Simulation summary

Calculations on β-GaAlO3 in C2/m, No. 12 (+1.2% biaxial strain parallel to (010)) with PBE yield an energy difference ΔE with respect to the unstrained lattice of 3.253 meV atom⁻¹ and a mean in-plane stress (negative in compression) of 4.108 GPa.

With revPBE, we obtain for V3Ga in Cmmm, No. 65 a density of states N(E) averaged over approximately EF ± 0.2 eV of 1.036 states/eV per atom and a ⟨vF⟩ of 2.982 10⁵ m/s.

With GW (G0W0@PBE), we obtain for HfZrSi2O8 in Amm2 a theoretical direct band gap of 4.756 eV.

With SevenNet-l3i5 (machine-learned potential), we obtain for PdPt5 in P-6m2, No. 187 a bulk elastic modulus of 215 GPa.

Calculations on Fe6Co6PtNi in P4mm (+1.5% uniaxial strain along [100]) with EAM (force field) yield an atomic volume of 11.5 Å³/atom.

Calculations on Mg2Ni3Ga in R-3m, No. 166 with PBE yield a density of states N(E) averaged over approximately EF ± 0.2 eV of 0.464 states/eV per atom.

With r²SCAN+D3(BJ), we obtain for MgCdZn2O4 in Amm2 (+1% uniaxial strain along [100]) a theoretical electronic band gap of 1.13 eV.

With HSE06@PBE, we obtain for ordered SnS1.5Se0.5 in P3m1, No. 156 (under 1.5 GPa pressure) a theoretical electronic band gap of 1.20 eV.

Calculations on MgHgS10 in C2/m with r²SCAN+D3(BJ) yield a theoretical electronic band gap of 0.31 eV.

With PBE+D3(BJ), we obtain for WMoSe2Te2 in P3m1, No. 156 (under 1 GPa pressure) a volumetric strain of -1.843 %.

Calculations on AlB5As6 in Amm2, No. 38 with GFN1-xTB (tight binding) yield a density of states N(E) averaged over approximately EF ± 0.4 eV of 0.107 states/eV per atom.

When BiSe (P-3m1) is measured, the formation enthalpy is -0.228 eV/atom (298.15 K, solution calorimetry). Calculations on nevskite (BiSe) with vdW-DF-C09 yield a heat of formation of -0.35 eV atom⁻¹.